Simulation summary

CeCuOSe in P4/nmm by DFT-LDA => net magnetic moment 0.25 μB/atom